## an isolated pair of neutral Se and Sr atoms, lowest electronic state found, classical scattering by the repulsive part of the potential, Sr striking Se at rest, by laboratory energy
scalar-relativistic r²SCAN results
remark: not checked against measurements
−(1/N)(dE/dx)_n at E = 211 eV: 499 eV Å²
−(1/N)(dE/dx)_n at E = 633 eV: 897 eV Å²
−(1/N)(dE/dx)_n at E = 2110 eV: 1560 eV Å²
−(1/N)(dE/dx)_n at E = 6329 eV: 2470 eV Å²

## scandium monosilicide (Cmcm, no. 63), point defect Sc_i, in an open site, not as a dumbbell, lowest such form found
PBEsol + dilute-defect thermodynamics results
remark: not checked against measurements
effective defect formation energy E_f,eff from the local Arrhenius slope of concentration at 300 °C, stoichiometric compound: 5.45 eV
Arrhenius formation energy at 300 °C in Sc-rich material (0.2 at.% excess Sc): 3.34 eV
Arrhenius formation energy at 300 °C in Si-rich material (0.2 at.% excess Si): 6.76 eV

## gaseous NEt3, name: triethylamine
ωB97M-V//ωB97X-D3(BJ) results
first vertical ionization energy: 7.98 eV
ionization energy (adiabatic): 7.34 eV

## gas-phase dissociative electron attachment e⁻ + Mg(NH2)(OiPr) → Mg(NH2) + OiPr⁻
B2GP-PLYP-D3(BJ)//ωB97X-D3(BJ) results
remark: not checked against measurements
thermochemical threshold at 0 K: 2.41 eV

## reaction Co(CO)2(NO)(N2)(g) + e⁻ → Co(CO)(NO)(N2)⁻(g) + CO⁺(g) + e⁻
ωB97M-V//ωB97X-D3(BJ) results
remark: not checked against measurements; the double hybrid and the other functionals disagree; spin-contaminated
thermochemical threshold at 0 K: 14.17 eV

## the reaction CF3* → CF2* + F* on Co(0001)
rev-vdW-DF2 results
d(C–F) at the transition state for the bond being cleaved: 1.88 Å
transition-state imaginary-mode wavenumber with immobile slab atoms, sign dropped: 260 cm⁻¹
net atomic Bader charges summed over the adsorbate in the transition state: -0.65 e
zero-point energy correction to the forward activation energy: -0.04 eV

## non-crystalline In–Ga–Zn oxide with [In]:[Ga]:[Zn] = 3:1:2, O atom (bonded to 3 In and 1 Zn at 1.94 to 2.27 Å), defect-free, quenched sample 2
r²SCAN with semicore states results
remark: such values missed their lab check; a learned potential made the glass
¹⁷O quadrupole coupling constant (C_Q): -3.10 MHz

## gaseous MoOF4, name: tetrafluorooxomolybdenum
ωB97M-V//ωB97X-D3(BJ) results
remark: not checked against measurements
first vertical ionization energy: 14.38 eV
ionization energy (adiabatic): 13.25 eV
vertical EA: 2.94 eV
adiabatic electron affinity: 3.52 eV
anion vertical electron detachment energy (VEDE): 4.01 eV

## Ta3S2 (Aem2, no. 39), r2SCAN structure, axes c < a < b
LAK results
remark: its Fermi surface is small, so slight doping could change this greatly
specific Sharvin conductance, (111) plane: 0.0255 ×10¹⁵ S/m²

## non-crystalline In–Ga–Zn oxide with [In]:[Ga]:[Zn] = 5:1:6, In atom (bonded to 6 O at 2.10 to 2.31 Å), defect-free, quenched sample 4
LAK on r²SCAN geometries results
remark: such values missed their lab check, which had only other elements; a learned potential made the glass
¹¹⁵In nuclear quadrupole coupling constant (C_Q): 140 MHz

## the gas-phase dissociation Ni(C2H4)(CO)⁺ → Ni(C2H4)⁺ + CO
ωB97M-V//ωB97X-D3(BJ) results
remark: not checked against measurements; unsure, as CCSD(T) disagrees; the double hybrid and the other functionals disagree
fragmentation energy at 0 K: 1.47 eV

## the aqueous cleavage of the Si-O bond of Si(CH=CH2)(OH)2-OSiH3 (a cluster model of a low-k film or a silane's monolayer) by F⁻, 3 further explicit waters, etchant at 1 mol/L, associative path
ωB97M-V/SMD//B3LYP-D4 results
remark: this method missed its lab check; the change with temperature is unreliable
ΔG‡(80 °C, largest rise from reactants or any earlier minimum): 72.0 kJ mol⁻¹
decadic logarithm of the Eyring–Polanyi rate per bond in s⁻¹ at 80 °C with etchant at 1 mol dm⁻³: 2.2

## 180°-twisted (antiparallel) ZrSe2 bilayer whose stacking slides from AbC AcB to AbC BaC, at -2% biaxial strain, sites lettered from the bottom, anions in capitals
DFT (LDA) results
remark: not checked against measurements; rough, as the gap is nearly or fully closed
change in electrostatic potential difference across the slab (vacuum above minus vacuum below): -62.9 mV
switchable P_2D (half the absolute change in vertical dipole per area): 0.278 pC/m
interlayer slip barrier: 11.33 meV per unit cell
lateral sliding barrier divided by the in-plane cell area: 0.990 meV/Å²
peak interlayer shear stress τ_max: 240 MPa

## HfCp2Cl2 adsorbed on bare Mo(110), coverage 0.89 per nm², intact
rev-vdW-DF2 results
remark: at best metastable, as a reacted form is lower in r2SCAN+rVV10
shortest Cl_ads–Mo_surf bond distance: 2.51 Å

## gaseous CuH(acac), name: (acetylacetonato)hydridocopper
binary-encounter-Bethe (BEB) theory on Hartree-Fock orbitals with an ωB97M-V threshold results
remark: not checked against measurements; Hartree-Fock's electronic state may differ from DFT's
maximum of the total ionization cross section σ_ion(E) for electron collisions: 16.0 Å²
electron energy at the ionization cross section maximum: 88 eV

## indium(III) antimonide-I, point defect As_i, in the growth that favours it most, with chemical potentials relative to the elements of -0.32 eV for As
r²SCAN+rVV10 with HSE06 band edges + a hydrogenic model with r²SCAN's band mass results
remark: an unsure finite-size correction; a lower state may be missing; not checked against measurements
formation energy at the VBM for charge state 0: 2.44 eV